Computed values

We ran DFT (r2SCAN) on Co6Ge5 in #12 and found that its net magnetization is 0.24 μB per atom.